Calculated properties

Task: estimate the HSE06 on r2SCAN geometries result for a Ga atom (neighbours O at 1.83, 1.88, 1.88 and 1.88 Å; nearest metal In at 3.18 Å; 2.4 Å from the defect) at interstitial H (charge 0; as H on metal; nearest metals Zn at 1.8 Å, Ga at 2.1 Å, Ga at 2.4 Å, Ga at 2.6 Å and Ga at 3.3 Å) in InGaZnO$_{4}$ (amorphous, quench rate = 3 K/ps) (remark: a learned potential made the glass; the structure isn't a minimum in HSE06; this form is never the stable one in HSE06).
Answer: net s spin on the atom (in its PAW sphere) -0.003 electrons, net p spin on the atom (in its PAW sphere) -0.005 electrons and net d spin on the atom (in its PAW sphere) 0.000 electrons